Relaxed structures from a DFT study of interstitial H in amorphous In-Sn oxide (In:Sn = 1:1)

They can include metastable forms and reference structures, such as a clean host or a free molecule. Learned potentials proposed many of the starting structures, and made any amorphous part.

A periodic cell (HIn28O98Sn28, charge +1), relaxed in r2SCAN:
155
Lattice="12.6706 0 0 0 12.6706 0 0 0 12.6706" pbc="T T T"
O 8.751 4.006 0.138
Sn 12.413 1.338 0.21
O 1.664 1.819 0.228
In 12.61 6.645 0.15
O 4.08 3.754 0.301
O 11.11 9.985 0.339
O 8.933 11.458 0.308
O 6.761 1.042 0.421
O 10.645 2.185 0.39
In 1.962 3.909 0.358
In 0.613 10.299 0.368
Sn 3.085 7.63 0.497
In 8.678 1.789 0.572
O 2.256 11.526 0.661
O 12.625 4.568 0.751
O 6.309 9.565 0.802
O 1.187 8.228 0.85
O 4.808 11.848 0.919
Sn 6.777 7.59 1.001
In 4.769 1.591 1.116
In 6.968 11.639 1.055
O 6.584 5.42 1.341
In 9.999 8.035 1.311
O 11.953 12.562 1.57
O 3.633 9.273 1.673
Sn 10.373 11.322 1.807
Sn 4.804 4.79 1.891
Sn 8.455 4.733 2.025
O 3.45 6.293 1.958
O 11.696 7.324 1.966
O 8.406 6.916 2.077
O 12.464 2.339 2.279
Sn 3.349 11.523 2.347
O 9.513 0.47 2.37
O 8.197 2.772 2.439
O 0.438 10.213 2.476
O 3.382 0.853 2.604
O 5.337 2.984 2.594
O 2.164 3.934 2.604
O 9.545 9.686 2.576
Sn 12.476 4.273 2.849
O 10.466 4.726 3.003
O 5.93 7.709 2.959
O 6.965 12.595 2.999
In 0.554 8.188 3.059
O 0.637 6.041 3.337
Sn 11.403 1.014 3.385
O 4.993 10.666 3.351
Sn 4.311 8.746 3.524
In 2.03 2.078 3.784
Sn 2.547 5.736 3.834
Sn 8.321 1.347 3.929
O 4.476 5.156 3.94
O 2.584 7.821 3.936
O 11.057 11.59 3.863
O 7.939 5.197 3.996
O 0.583 0.545 4.144
O 2.488 10.964 4.161
Sn 0.421 11.191 4.227
In 7.554 7.52 4.255
H 7.685 4.355 4.457
Sn 6.569 11.266 4.457
O 10.138 1.867 4.618
O 0.478 3.444 4.63
In 9.929 9.594 4.62
O 7.715 9.671 4.612
In 5.254 3.334 4.675
O 9.568 7.474 4.723
O 12.268 9.21 4.75
In 10.028 5.48 4.934
O 7.318 2.769 5.069
O 3.504 2.444 5.294
O 7.925 12.537 5.419
O 4.72 9.162 5.48
O 1.92 5.778 5.762
O 5.415 11.836 5.999
O 6.874 7.316 6.228
In 3.42 10.746 6.223
O 0.258 11.418 6.258
O 5.668 4.307 6.513
O 11.315 4.969 6.45
In 0.636 4.201 6.622
O 8.675 4.889 6.592
O 1.849 9.169 6.576
O 10.367 9.75 6.604
Sn 12.446 9.507 6.765
O 2.939 12.629 6.891
Sn 7.376 3.28 7.12
In 3.922 1.699 7.214
Sn 2.049 7.264 7.22
Sn 5.514 8.543 7.227
Sn 6.941 12.428 7.246
O 6.208 1.647 7.339
O 4.085 7.059 7.315
O 1.305 2.373 7.529
In 1.038 0.24 7.612
Sn 7.738 6.321 7.738
O 12.617 7.665 7.696
O 6.888 10.151 7.683
In 4.285 5.033 7.926
O 9.229 2.739 8.066
O 8.774 12.339 8.137
Sn 10.33 4.523 8.2
O 2.048 5.435 8.195
O 4.167 9.856 8.187
In 9.623 10.449 8.367
O 3.954 3.112 8.65
O 12.227 4.008 8.649
O 9.539 6.5 8.592
O 7.117 4.634 8.697
O 6.487 7.528 8.743
O 11.782 10.011 8.674
O 11.884 0.503 8.852
O 1.456 11.155 8.907
O 6.109 12.379 9.112
O 2.003 8.043 9.288
In 9.822 1.033 9.358
Sn 0.771 2.663 9.568
O 1.833 1.004 9.749
Sn 12.455 8.281 9.703
Sn 2.792 9.863 9.742
Sn 6.502 10.494 9.676
O 8.38 9.838 9.942
Sn 12.423 11.53 10.004
O 4.253 5.554 10.055
O 9.84 4.504 10.241
In 2.061 5.915 10.226
O 10.405 11.53 10.384
In 5.67 6.979 10.604
O 10.615 8.508 10.556
O 5.461 9.116 10.61
In 4.161 3.334 10.745
O 2.025 3.807 10.75
In 7.828 4.033 10.75
O 0.055 6.57 10.655
O 6.161 2.937 10.764
In 9.421 6.805 10.809
O 3.687 11.316 10.796
In 6.388 0.868 10.939
O 8.537 1.617 10.9
O 0.546 9.771 10.927
O 12.145 2.528 11.107
O 7.479 6.13 11.176
O 6.431 11.426 11.518
In 2.501 0.243 11.608
Sn 9.58 10.068 11.579
O 4.292 1.343 11.699
O 3.175 8.99 11.684
O 0.272 12.326 11.764
In 10.866 4.044 12.066
O 2.141 6.029 12.322
Sn 4.736 10.247 12.259
O 10.551 6.158 12.45
O 8.62 8.398 12.434
O 5.083 7.191 12.636

A periodic cell (HIn28O98Sn28, charge +1), relaxed in HSE06:
155
Lattice="12.6706 0 0 0 12.6706 0 0 0 12.6706" pbc="T T T"
O 10.551 1.992 0.018
In 12.602 6.643 0.131
Sn 12.394 1.342 0.191
O 8.78 3.999 0.197
O 1.646 1.803 0.29
O 4.034 3.739 0.328
In 1.92 3.891 0.331
O 11.151 10.023 0.327
O 8.941 11.415 0.309
O 6.785 1.027 0.424
In 0.633 10.299 0.369
Sn 3.072 7.629 0.525
In 8.668 1.81 0.652
O 2.268 11.521 0.669
O 12.619 4.588 0.768
O 1.178 8.226 0.845
O 6.325 9.52 0.798
O 4.834 11.795 0.923
In 6.987 11.619 1.04
In 4.782 1.583 1.107
Sn 6.652 7.56 1.145
In 9.963 8.065 1.325
O 6.534 5.416 1.425
O 11.953 12.574 1.554
O 3.625 9.242 1.725
Sn 10.389 11.341 1.78
Sn 4.745 4.756 1.907
O 11.673 7.349 1.919
O 3.429 6.282 1.98
Sn 8.441 4.748 2.051
O 8.36 6.943 2.052
O 12.193 2.397 2.174
Sn 3.368 11.508 2.339
O 9.522 0.485 2.361
O 8.207 2.785 2.489
O 0.465 10.211 2.478
O 3.417 0.831 2.592
O 5.321 2.969 2.598
O 2.108 3.912 2.606
O 9.597 9.715 2.586
Sn 12.443 4.274 2.837
O 10.438 4.771 3.024
In 0.518 8.189 3.045
O 7.003 12.562 2.993
O 5.883 7.722 3.065
O 0.598 6.04 3.338
Sn 11.396 1.01 3.381
O 4.99 10.655 3.374
Sn 4.248 8.766 3.591
In 2.084 2.074 3.784
Sn 2.497 5.732 3.84
O 11.09 11.612 3.847
O 4.398 5.103 3.943
O 0.608 0.568 4.042
Sn 8.324 1.334 3.95
O 7.921 5.232 4
O 2.543 7.802 3.953
O 2.503 10.97 4.156
Sn 0.444 11.211 4.205
In 7.534 7.565 4.33
H 7.671 4.401 4.465
Sn 6.564 11.271 4.457
O 10.134 1.813 4.637
O 0.443 3.404 4.589
In 9.949 9.612 4.625
O 7.732 9.699 4.607
In 5.254 3.329 4.676
O 9.553 7.5 4.707
O 12.275 9.235 4.741
In 10.002 5.515 4.946
O 7.305 2.763 5.065
O 3.534 2.397 5.29
O 7.898 12.546 5.421
O 4.695 9.168 5.521
O 1.868 5.755 5.772
O 5.426 11.82 6.008
O 0.313 11.443 6.234
O 6.87 7.331 6.28
In 3.414 10.758 6.262
O 11.279 4.959 6.441
O 5.644 4.28 6.522
In 0.585 4.174 6.58
O 8.637 4.912 6.579
O 1.854 9.162 6.572
O 10.403 9.774 6.6
Sn 12.478 9.532 6.746
O 2.96 12.645 6.927
Sn 7.375 3.273 7.093
In 3.968 1.703 7.22
Sn 2.038 7.257 7.222
O 6.228 1.629 7.341
O 4.068 7.046 7.287
Sn 5.481 8.535 7.27
Sn 6.937 12.405 7.254
O 1.307 2.397 7.525
In 1.059 0.27 7.64
O 12.635 7.69 7.686
O 6.831 10.125 7.709
Sn 7.712 6.292 7.774
In 4.277 5.036 7.943
O 9.24 2.736 7.977
O 8.783 12.297 8.097
Sn 10.318 4.506 8.193
O 2.072 5.462 8.224
O 4.124 9.84 8.204
In 9.692 10.45 8.382
O 12.221 3.997 8.613
O 9.512 6.45 8.611
O 3.987 3.106 8.66
O 7.122 4.577 8.684
O 11.842 10.036 8.651
O 6.444 7.479 8.756
O 11.864 0.507 8.853
O 1.473 11.203 8.925
O 6.146 12.364 9.128
In 9.788 1.039 9.278
O 2.01 8.073 9.285
Sn 0.821 2.733 9.561
Sn 12.493 8.298 9.685
Sn 6.549 10.488 9.695
O 1.818 1.047 9.762
Sn 2.773 9.883 9.762
O 8.419 9.857 9.926
Sn 12.438 11.553 10.002
O 4.285 5.575 10.062
O 9.844 4.412 10.211
In 2.109 5.959 10.246
O 10.434 11.504 10.367
O 10.649 8.512 10.479
O 5.503 9.113 10.619
O 8.459 1.632 10.744
O 2.091 3.841 10.737
In 7.848 3.992 10.72
O 0.113 6.611 10.654
In 5.71 6.972 10.652
In 4.181 3.35 10.758
In 9.43 6.831 10.819
O 3.671 11.311 10.82
In 6.401 0.881 10.937
O 6.153 2.966 10.909
O 0.583 9.793 10.913
O 7.516 6.087 11.124
O 12.322 2.681 11.179
O 6.432 11.424 11.525
In 2.492 0.261 11.618
Sn 9.637 10.057 11.564
O 4.292 1.335 11.712
O 3.216 8.976 11.707
O 0.289 12.353 11.746
In 10.866 4.015 12.037
Sn 4.762 10.239 12.239
O 2.15 6.033 12.336
O 10.584 6.111 12.381
O 8.73 8.413 12.371
O 5.067 7.165 12.665

A periodic cell (HIn28O98Sn28, charge -1), relaxed in r2SCAN:
155
Lattice="12.6706 0 0 0 12.6706 0 0 0 12.6706" pbc="T T T"
O 4.096 3.758 0.119
Sn 12.385 1.349 0.177
O 1.625 1.807 0.157
In 1.954 3.865 0.231
O 8.588 3.958 0.208
In 12.628 6.632 0.195
O 6.755 0.994 0.437
O 11.173 10.033 0.374
In 0.646 10.311 0.392
O 8.946 11.426 0.392
Sn 3.049 7.679 0.464
In 8.707 1.707 0.625
O 10.68 2.276 0.611
O 12.63 4.549 0.72
O 6.29 9.482 0.719
O 2.25 11.577 0.658
O 1.144 8.244 0.821
O 4.834 11.77 0.857
Sn 6.645 7.486 0.955
In 4.805 1.683 1.055
In 6.958 11.568 1.083
O 6.268 5.423 1.294
In 9.979 7.884 1.379
O 11.986 12.62 1.581
O 3.496 9.32 1.757
Sn 4.418 4.782 1.9
O 8.304 6.782 1.921
Sn 10.429 11.288 1.874
O 3.621 6.617 2.005
Sn 7.96 4.598 2.059
O 11.729 7.269 2.074
O 2.54 3.816 2.325
Sn 3.411 11.456 2.312
O 9.559 0.438 2.393
O 0.006 2.416 2.425
O 3.492 0.809 2.5
O 8.185 2.644 2.495
O 5.454 3.121 2.483
O 0.523 10.187 2.521
O 9.658 9.604 2.618
Sn 12.571 4.375 2.844
O 5.984 7.751 2.931
O 1.04 6.008 3.008
O 7.051 12.448 3.034
O 10.643 4.61 3.12
In 0.649 8.144 3.128
O 5.036 10.573 3.314
Sn 11.493 1.051 3.372
Sn 4.283 8.6 3.487
In 2.227 2.092 3.674
O 11.151 11.643 3.848
O 4.394 5.2 3.945
Sn 8.381 1.221 3.992
O 7.774 5.133 3.979
O 0.69 0.61 4.163
In 7.541 7.313 4.221
O 2.612 7.773 4.189
O 2.534 11.035 4.179
Sn 0.477 11.235 4.24
Sn 2.458 5.625 4.401
Sn 6.593 11.106 4.471
O 10.204 1.819 4.639
In 5.541 3.501 4.567
O 1.064 3.849 4.6
O 7.743 9.512 4.613
O 9.561 7.289 4.716
In 9.932 9.368 4.653
O 12.293 9.237 4.784
In 9.845 5.213 4.902
O 3.839 2.334 5.084
O 7.344 2.496 5.193
O 4.785 9.199 5.433
O 8.016 12.346 5.44
O 1.123 6.306 5.806
H 3.123 4.78 5.992
O 5.457 11.856 5.979
O 6.826 7.247 6.215
In 3.459 10.792 6.176
O 0.229 11.523 6.266
O 5.76 4.268 6.529
O 11.184 4.752 6.467
O 8.631 4.829 6.643
O 10.353 9.716 6.61
In 0.552 4.375 6.75
O 1.826 9.325 6.663
Sn 12.428 9.617 6.792
O 2.986 0.011 6.888
In 4.178 1.66 7.01
Sn 7.411 3.221 7.167
O 3.996 7.09 7.239
Sn 5.488 8.517 7.175
Sn 7.012 12.363 7.238
Sn 1.959 7.408 7.275
O 6.301 1.58 7.482
O 1.028 2.443 7.532
In 1.1 0.313 7.621
In 4.107 4.968 7.698
Sn 7.678 6.27 7.735
O 6.945 10.113 7.651
O 12.566 7.811 7.805
O 1.943 5.508 8.149
O 4.186 9.886 8.113
O 9.231 2.709 8.171
O 8.822 12.322 8.172
Sn 10.268 4.516 8.288
In 9.611 10.413 8.376
O 3.883 3.041 8.498
O 9.47 6.484 8.626
O 6.46 7.534 8.716
O 11.74 10.14 8.687
O 12.171 4.187 8.835
O 7.141 4.613 8.758
O 11.883 0.588 8.906
O 1.46 11.196 8.911
O 6.155 12.311 9.104
O 2.049 8.082 9.32
In 9.822 1.002 9.453
Sn 0.614 2.643 9.569
Sn 6.545 10.438 9.646
O 1.775 1.041 9.749
Sn 2.842 9.917 9.685
Sn 12.455 8.351 9.763
O 4.199 5.494 9.898
O 8.41 9.809 9.97
Sn 12.42 11.588 10.009
In 2.033 5.892 10.206
O 9.752 4.535 10.354
In 5.581 6.931 10.509
O 10.612 8.534 10.533
O 5.357 9.12 10.484
O 10.405 11.582 10.466
O 6.162 2.862 10.647
In 4.141 3.272 10.588
O 1.963 3.786 10.668
O 0.089 6.639 10.704
O 3.725 11.367 10.733
In 7.733 4.085 10.833
In 9.376 6.855 10.85
In 6.411 0.811 10.943
O 0.52 9.834 10.934
O 8.564 1.524 11.022
O 11.988 2.502 11.124
O 7.404 6.2 11.254
O 6.488 11.366 11.498
In 2.499 0.239 11.592
Sn 9.626 10.082 11.633
O 4.302 1.317 11.65
O 3.111 9.111 11.712
O 0.263 12.351 11.769
In 10.761 4.077 12.191
Sn 4.769 10.242 12.176
O 2.17 6.019 12.317
O 8.728 8.425 12.438
O 10.552 6.194 12.479
O 4.997 7.282 12.469

A periodic cell (HIn28O98Sn28, charge -1), relaxed in HSE06:
155
Lattice="12.6706 0 0 0 12.6706 0 0 0 12.6706" pbc="T T T"
O 4.066 3.741 0.131
Sn 12.386 1.355 0.174
O 1.624 1.797 0.163
In 1.927 3.853 0.198
O 8.576 3.979 0.215
In 12.615 6.634 0.183
O 6.757 0.982 0.437
O 11.208 10.093 0.355
In 0.66 10.31 0.391
O 8.95 11.398 0.382
O 10.657 2.258 0.536
Sn 3.039 7.668 0.482
In 8.687 1.737 0.614
O 12.631 4.562 0.722
O 6.29 9.443 0.743
O 2.263 11.561 0.655
O 1.145 8.241 0.812
O 4.849 11.722 0.871
In 4.797 1.655 1.046
Sn 6.473 7.462 1.12
In 6.974 11.557 1.067
O 6.216 5.399 1.384
In 9.931 7.904 1.373
O 11.971 12.635 1.567
O 3.495 9.295 1.804
Sn 4.35 4.73 1.916
O 8.232 6.836 1.873
Sn 10.427 11.306 1.851
O 3.638 6.587 1.989
O 11.703 7.317 2.016
Sn 7.954 4.614 2.053
O 2.46 3.788 2.3
Sn 3.413 11.437 2.309
O 9.552 0.447 2.374
O 12.623 2.411 2.402
O 3.486 0.783 2.485
O 8.153 2.658 2.481
O 5.37 3.074 2.5
O 0.557 10.19 2.52
O 9.695 9.625 2.616
Sn 12.607 4.359 2.834
O 1.009 6.027 3.035
O 7.067 12.425 3.018
O 5.919 7.738 3.064
In 0.619 8.152 3.106
O 10.707 4.633 3.158
Sn 11.483 1.042 3.359
O 5.023 10.576 3.356
Sn 4.235 8.647 3.569
In 2.225 2.073 3.661
O 11.17 11.651 3.822
O 4.301 5.122 3.95
O 7.865 5.189 3.946
Sn 8.371 1.228 3.966
O 0.687 0.613 4.128
O 2.585 7.758 4.187
O 2.541 11.036 4.184
Sn 0.488 11.242 4.226
In 7.552 7.332 4.277
Sn 2.415 5.634 4.426
Sn 6.602 11.121 4.469
O 10.188 1.792 4.615
In 5.456 3.432 4.573
O 1.073 3.856 4.596
In 9.945 9.394 4.65
O 7.753 9.534 4.6
O 9.575 7.326 4.71
O 12.306 9.258 4.777
In 9.882 5.257 4.904
O 3.795 2.269 5.104
O 7.315 2.505 5.145
O 7.992 12.374 5.428
O 4.745 9.196 5.488
O 1.123 6.297 5.848
H 3.094 4.767 6.033
O 5.473 11.828 5.988
O 6.832 7.257 6.248
In 3.458 10.802 6.209
O 0.265 11.534 6.251
O 5.722 4.229 6.503
O 11.181 4.754 6.48
O 8.617 4.841 6.617
O 10.38 9.741 6.602
O 1.833 9.323 6.665
In 0.547 4.376 6.769
Sn 12.45 9.636 6.779
O 3.007 0.011 6.931
In 4.175 1.669 7.043
Sn 7.404 3.221 7.108
Sn 5.477 8.516 7.214
Sn 7.012 12.354 7.237
O 3.99 7.088 7.254
Sn 1.963 7.416 7.296
O 6.308 1.57 7.445
O 1.047 2.45 7.543
In 1.111 0.326 7.626
In 4.099 4.971 7.707
O 6.9 10.101 7.672
Sn 7.671 6.248 7.751
O 12.583 7.845 7.805
O 9.22 2.698 8.116
O 4.164 9.873 8.143
O 8.833 12.304 8.134
O 1.94 5.53 8.179
Sn 10.259 4.487 8.281
In 9.672 10.427 8.382
O 3.913 3.049 8.521
O 9.457 6.433 8.639
O 7.13 4.569 8.71
O 6.445 7.503 8.719
O 11.786 10.179 8.665
O 12.162 4.159 8.819
O 11.878 0.61 8.914
O 1.477 11.226 8.92
O 6.207 12.314 9.12
O 2.052 8.108 9.325
In 9.8 1 9.406
Sn 0.631 2.655 9.573
Sn 2.828 9.933 9.7
Sn 6.578 10.443 9.661
O 1.767 1.047 9.758
Sn 12.489 8.372 9.754
O 4.217 5.509 9.912
O 8.444 9.856 9.952
Sn 12.442 11.617 10.004
In 2.056 5.906 10.222
O 9.757 4.446 10.326
O 10.636 8.554 10.449
O 10.436 11.586 10.444
In 5.612 6.933 10.534
O 5.413 9.117 10.502
In 4.163 3.288 10.605
O 6.171 2.871 10.71
O 1.988 3.794 10.656
O 0.125 6.678 10.708
In 7.745 4.089 10.792
In 9.389 6.892 10.844
O 3.719 11.351 10.757
In 6.425 0.815 10.95
O 0.55 9.856 10.92
O 8.56 1.485 10.992
O 12.061 2.549 11.153
O 7.442 6.169 11.155
O 6.483 11.361 11.51
In 2.501 0.243 11.594
Sn 9.683 10.098 11.609
O 4.307 1.309 11.653
O 3.154 9.087 11.729
O 0.271 12.369 11.761
In 10.765 4.072 12.165
Sn 4.792 10.225 12.171
O 2.169 6.018 12.323
O 10.562 6.17 12.425
O 8.835 8.454 12.37
O 4.99 7.253 12.479

A periodic cell (HIn28O98Sn28, charge +1), relaxed in r2SCAN:
155
Lattice="12.6706 0 0 0 12.6706 0 0 0 12.6706" pbc="T T T"
Sn 12.405 1.366 0.168
O 1.656 1.832 0.186
O 8.674 3.974 0.235
In 12.571 6.649 0.156
O 4.082 3.691 0.257
In 1.951 3.909 0.332
O 8.961 11.508 0.339
O 11.145 10.043 0.356
In 0.628 10.324 0.351
O 6.753 1.021 0.458
In 8.704 1.71 0.539
O 10.653 2.25 0.473
Sn 3.03 7.643 0.508
O 2.263 11.555 0.649
O 12.607 4.568 0.738
O 1.13 8.239 0.84
O 6.288 9.514 0.786
O 4.823 11.827 0.921
In 4.735 1.569 1.059
Sn 6.602 7.528 1.069
In 6.976 11.593 1.079
In 9.951 8.084 1.31
O 6.432 5.401 1.379
O 11.967 12.624 1.552
O 3.578 9.29 1.696
Sn 10.407 11.356 1.841
Sn 4.636 4.714 1.925
O 3.465 6.372 2.001
O 8.325 6.956 1.963
O 11.63 7.321 1.985
Sn 8.335 4.804 2.067
O 12.55 2.395 2.28
Sn 3.353 11.515 2.339
O 9.532 0.533 2.379
H 6.955 2.734 2.454
O 7.977 2.699 2.492
O 2.53 3.93 2.537
O 0.443 10.239 2.47
O 3.407 0.853 2.573
O 5.467 2.952 2.567
O 9.575 9.725 2.612
Sn 12.358 4.319 2.822
O 10.373 4.653 2.973
O 5.859 7.714 3.001
In 0.516 8.199 3.046
O 0.706 6.013 3.133
O 7.048 12.483 3.051
O 4.993 10.65 3.349
Sn 11.475 1.062 3.369
Sn 4.247 8.752 3.549
In 2.128 2.129 3.771
O 11.105 11.687 3.848
Sn 2.54 5.738 3.854
Sn 8.381 1.19 4.048
O 4.486 5.178 3.979
O 7.836 5.198 3.969
O 2.525 7.831 3.975
O 0.653 0.598 4.143
O 2.499 10.968 4.158
Sn 0.436 11.228 4.217
In 7.493 7.345 4.268
O 0.611 3.578 4.537
Sn 6.573 11.152 4.493
O 10.178 1.911 4.593
In 9.873 9.435 4.645
O 7.68 9.532 4.612
In 5.439 3.429 4.67
O 9.538 7.359 4.721
O 12.245 9.227 4.729
In 9.812 5.3 4.931
O 3.652 2.477 5.241
O 7.312 2.507 5.186
O 4.716 9.188 5.49
O 8.008 12.354 5.472
O 1.797 5.85 5.737
O 5.435 11.85 6.005
In 3.411 10.767 6.242
O 0.276 11.44 6.242
O 6.841 7.276 6.267
O 11.216 4.858 6.412
In 0.571 4.25 6.602
O 5.709 4.267 6.57
O 1.845 9.187 6.571
O 10.371 9.733 6.593
O 8.622 4.84 6.673
Sn 12.451 9.524 6.739
O 2.953 0.009 6.849
In 4.073 1.68 7.129
Sn 7.395 3.223 7.179
Sn 2.04 7.281 7.218
Sn 5.497 8.53 7.23
O 4.074 7.034 7.28
Sn 6.967 12.368 7.277
O 6.25 1.593 7.479
O 1.162 2.42 7.5
In 1.059 0.29 7.582
O 12.617 7.682 7.689
O 6.886 10.123 7.688
Sn 7.687 6.289 7.785
In 4.256 5.006 7.916
O 9.241 2.707 8.111
Sn 10.296 4.521 8.238
O 2.044 5.439 8.175
O 4.147 9.844 8.171
O 8.794 12.327 8.167
In 9.658 10.445 8.36
O 3.909 3.073 8.603
O 9.495 6.493 8.628
O 11.811 10.05 8.646
O 12.208 4.129 8.71
O 11.889 0.524 8.827
O 7.087 4.614 8.764
O 6.46 7.534 8.773
O 1.495 11.188 8.877
O 6.124 12.318 9.141
O 2.016 8.042 9.282
In 9.838 1.018 9.396
Sn 0.713 2.687 9.542
O 1.792 1.034 9.721
Sn 12.477 8.298 9.688
Sn 2.79 9.871 9.74
Sn 6.538 10.448 9.7
O 8.424 9.85 9.937
O 4.235 5.522 10.043
Sn 12.46 11.562 9.966
In 2.043 5.901 10.222
O 9.765 4.482 10.279
O 10.444 11.568 10.384
O 10.655 8.548 10.515
In 5.623 6.972 10.609
O 5.417 9.113 10.598
In 4.149 3.286 10.694
O 1.999 3.799 10.728
O 0.07 6.599 10.668
O 6.165 2.902 10.781
In 7.758 4.104 10.828
In 9.387 6.896 10.83
O 3.689 11.324 10.786
In 6.409 0.83 10.946
O 0.578 9.803 10.895
O 8.554 1.524 10.966
O 12.068 2.516 11.079
O 7.445 6.19 11.254
O 6.455 11.389 11.546
In 2.482 0.245 11.565
O 4.293 1.302 11.649
Sn 9.636 10.124 11.579
O 3.138 9.018 11.706
O 0.275 12.344 11.743
In 10.807 4.064 12.079
O 2.13 6.018 12.335
Sn 4.725 10.248 12.251
O 10.524 6.161 12.432
O 8.713 8.489 12.365
O 4.986 7.192 12.604

A periodic cell (HIn28O98Sn28, charge +1), relaxed in HSE06:
155
Lattice="12.6706 0 0 0 12.6706 0 0 0 12.6706" pbc="T T T"
In 12.565 6.651 0.134
Sn 12.406 1.376 0.159
O 1.652 1.836 0.204
O 4.062 3.685 0.27
In 1.936 3.909 0.314
O 8.659 3.99 0.252
O 8.96 11.463 0.346
O 10.627 2.213 0.359
O 11.172 10.081 0.355
In 0.641 10.325 0.357
O 6.755 1.01 0.465
In 8.683 1.738 0.532
Sn 3.023 7.647 0.529
O 12.616 4.587 0.748
O 2.265 11.555 0.659
O 1.127 8.236 0.835
O 6.297 9.485 0.79
O 4.834 11.788 0.926
In 4.737 1.566 1.056
In 6.985 11.583 1.07
Sn 6.489 7.518 1.193
In 9.913 8.115 1.342
O 6.381 5.409 1.444
O 11.953 12.641 1.534
O 3.575 9.268 1.737
Sn 10.41 11.375 1.829
Sn 4.584 4.689 1.946
O 8.28 6.973 1.921
O 11.611 7.341 1.93
O 3.45 6.364 2.014
Sn 8.311 4.821 2.067
O 12.457 2.415 2.248
Sn 3.364 11.507 2.334
O 9.524 0.543 2.361
H 6.949 2.739 2.459
O 7.961 2.71 2.494
O 2.494 3.928 2.533
O 0.458 10.236 2.473
O 3.418 0.841 2.556
O 5.442 2.945 2.57
O 9.618 9.746 2.635
Sn 12.342 4.326 2.811
O 10.368 4.678 2.982
In 0.483 8.201 3.032
O 7.068 12.452 3.045
O 5.815 7.727 3.099
O 0.667 6.022 3.163
Sn 11.469 1.06 3.355
O 4.984 10.647 3.377
Sn 4.192 8.778 3.607
In 2.138 2.124 3.759
O 11.127 11.706 3.826
Sn 2.502 5.743 3.862
Sn 8.375 1.185 4.037
O 4.424 5.135 3.989
O 7.85 5.241 3.958
O 2.491 7.82 3.981
O 0.659 0.607 4.09
O 2.506 10.971 4.151
Sn 0.448 11.241 4.202
In 7.482 7.361 4.323
O 0.6 3.569 4.51
Sn 6.575 11.153 4.493
O 10.166 1.88 4.579
O 7.689 9.545 4.611
In 5.399 3.4 4.669
O 9.531 7.375 4.71
O 12.249 9.244 4.725
In 9.878 9.438 4.665
In 9.801 5.321 4.93
O 3.645 2.423 5.235
O 7.292 2.508 5.157
O 4.688 9.185 5.529
O 7.985 12.37 5.464
O 1.785 5.83 5.758
O 5.451 11.819 6.016
O 0.315 11.451 6.226
O 6.847 7.283 6.308
In 3.412 10.774 6.275
O 11.186 4.835 6.404
In 0.537 4.229 6.572
O 5.671 4.23 6.564
O 1.853 9.18 6.571
O 10.398 9.74 6.6
O 8.597 4.845 6.661
Sn 12.477 9.539 6.726
O 2.971 0.012 6.887
In 4.079 1.691 7.14
Sn 7.38 3.215 7.14
Sn 2.041 7.279 7.226
O 4.07 7.03 7.278
Sn 5.482 8.527 7.263
Sn 6.969 12.351 7.277
O 6.254 1.574 7.451
O 1.168 2.431 7.5
In 1.071 0.304 7.6
O 12.637 7.706 7.688
O 6.849 10.106 7.715
Sn 7.674 6.264 7.811
In 4.258 5.013 7.934
O 9.222 2.68 8.048
O 8.805 12.291 8.137
Sn 10.278 4.478 8.224
O 2.067 5.468 8.205
O 4.126 9.835 8.189
In 9.717 10.444 8.38
O 3.935 3.076 8.616
O 11.863 10.075 8.628
O 12.199 4.109 8.676
O 7.073 4.573 8.734
O 9.476 6.427 8.654
O 11.877 0.521 8.826
O 6.438 7.501 8.78
O 1.514 11.22 8.899
O 6.174 12.315 9.156
O 2.025 8.075 9.283
In 9.808 1.007 9.352
Sn 0.746 2.727 9.538
O 1.783 1.06 9.73
Sn 12.514 8.321 9.676
Sn 6.576 10.45 9.714
Sn 2.788 9.89 9.754
O 8.455 9.874 9.936
Sn 12.478 11.583 9.967
O 4.267 5.535 10.055
O 9.757 4.339 10.238
In 2.083 5.929 10.239
O 10.679 8.566 10.443
O 10.473 11.556 10.373
In 5.648 6.983 10.642
O 5.451 9.119 10.602
In 4.173 3.296 10.705
O 2.038 3.821 10.719
O 0.122 6.642 10.668
O 6.179 2.905 10.834
In 7.758 4.115 10.798
In 9.401 6.94 10.827
O 3.682 11.321 10.809
O 8.543 1.457 10.944
O 0.597 9.825 10.894
In 6.419 0.828 10.954
O 12.159 2.58 11.104
O 7.481 6.178 11.178
In 2.482 0.259 11.569
Sn 9.688 10.131 11.572
O 6.451 11.384 11.554
O 4.297 1.304 11.657
O 3.172 9.014 11.724
O 0.287 12.369 11.734
In 10.813 4.048 12.039
Sn 4.748 10.241 12.24
O 2.144 6.024 12.342
O 10.558 6.116 12.34
O 8.808 8.5 12.328
O 4.978 7.187 12.622
